{"formula": "Li₂Ag₄Te₃", "sg": "P2/c, No. 13", "case": "(10-2) slab", "xc": "r2SCAN+D4", "ionisation energy [eV]": 4.45}
{"formula": "Mg₁₅Ti₂O₁₄NF₄", "sg": "P2/m, No. 10", "xc": "r2SCAN, from the optical spectrum", "Drude plasma frequency [eV]": 2.04}
{"formula": "LaY2Ta3O12", "sg": "C2/c", "xc": "r²SCAN", "formation energy from the elements [eV/atom]": -3.53}
{"formula": "Sc₂H₂S", "sg": "P6₃/mmc, No. 194", "case": "(10-12) slab", "xc": "r²SCAN", "surface energy [J m⁻²]": 1.37}
{"formula": "Lu₂ZrS₅", "sg": "Pnma, No. 62", "xc": "vdW-DF-cx", "computed VBM–CBM gap [eV]": 1.29}
{"formula": "delafossite CuRhO₂", "sg": "R-3m, No. 166", "xc": "GGA-PBEsol", "formation energy from the elements [eV/atom]": -0.65}
{"formula": "MgCo₂S₄", "sg": "Fd-3m, No. 227", "xc": "r²SCAN", "density [g/cm³]": 3.87, "energy relative to competing phases [meV/atom]": 71, "cohesive energy per atom [eV/atom]": 4.06}
{"formula": "WMo3Se8", "sg": "P-6m2", "xc": "r2SCAN+rVV10", "maximum directional lattice thermal conductivity at 300 K from the Boltzmann transport equation with r2SCAN [W/m·K]": 49.96}